First-principles data

When CsCl-type RuGa is calculated with r2SCAN, the rms atomic displacement of ruthenium per Cartesian direction at 298 K is 0.070 angstrom and the rms atomic displacement of gallium per Cartesian direction at 298 K is 0.069 angstrom.
When Y2CuAuAl6 in P4mm is calculated with r2SCAN, the phonon energy at which the cumulative resistivity at 77 K reaches 50% of its total is 12 meV.
We ran r2SCAN+SOC on holes in BaAg2SiTe3Se in P1 (remark: The undoped crystal's own electrons and holes change the coefficient by 10 μV/K or more up to 10¹⁹ per cm³ at 600 K and up to 10¹⁹ at 900 K, and the second set's often at heavier doping and lower temperature too. Those values hang on the gap, and on giving electrons and holes the same relaxation time. r2SCAN usually makes a gap too narrow. HSE06 gives these bands a gap of 0.55 eV) and found that its thermopower at 900 K for a doping level of 1e+18 cm⁻³ is 39 μV/K, its thermopower at 900 K for a doping level of 1e+19 cm⁻³ is 145 μV/K and its thermopower at 900 K for a doping level of 1e+20 cm⁻³ is 132 μV/K.
We ran PBEsol on Mn2Co3Ge in P-3m1 and found that its 300 K current-weighted mean free path of conduction electrons is 7.6 nm and its spin polarisation of the current towards the majority spin is 100 %.
We ran r2SCAN on YPO4 in P21/c (300 K) and found that its upper cut-off frequency enclosing 50% of the integrated spectral thermal conductivity κ(ω) for 100 nm grains is 85 cm-1 and its upper cut-off frequency enclosing 90% of the integrated spectral thermal conductivity κ(ω) for 100 nm grains is 268 cm-1.
We ran r2SCAN+U on SrCaMnGaO5 in C2 (300 K) and found that its frequency at which the normalised accumulated lattice thermal conductivity reaches 50% is 62 cm-1 and its frequency at which the normalised accumulated lattice thermal conductivity reaches 90% is 246 cm-1.
We ran r2SCAN+U on Mn3CrO8 in P63mc (600 K) and found that its upper cut-off frequency enclosing 50% of the integrated spectral thermal conductivity κ(ω) for 100 nm grains is 103 cm-1 and its upper cut-off frequency enclosing 90% of the integrated spectral thermal conductivity κ(ω) for 100 nm grains is 254 cm-1.
We ran r2SCAN on Zn2SnSiP4 in I-4 and found that its upper limit of the phonon spectrum is 476 cm-1, its frequency of the uppermost LO branch as q → 0 is 475 cm-1, its phonon band center is 253 cm-1, its Debye temperature θD from the average phonon frequency is 485 K, its largest phonon band gap is 66 cm-1 and its E_ZPE is 47.0 meV per atom.
When Ca2In2S5 in P-3m1 (600 K) is calculated with r2SCAN+rVV10, the median vg (heat carriers, highest-κ direction) is 1.8 km s⁻¹ and the median τ of heat-carrying phonons along the κ_max direction is 7.5 ps.
When La3Y5O12 in P1 is calculated with r2SCAN (remark: without LO-TO splitting), the ω_max(Γ) is 567 cm-1.
When electron carriers in cubic Lu2O3 is calculated with HSE06+SOC, the thermopower at 900 K for a doping level of 1e+18 cm⁻³ is -529 μV/K, the thermopower at 900 K for a doping level of 1e+19 cm⁻³ is -333 μV/K and the thermopower at 900 K for a doping level of 1e+20 cm⁻³ is -152 μV/K.
When SrNi2(AsO4)2 in R-3 (300 K) is calculated with r2SCAN+U, the frequency at which the normalised accumulated lattice thermal conductivity reaches 50% is 102 cm-1 and the frequency at which the normalised accumulated lattice thermal conductivity reaches 90% is 355 cm-1.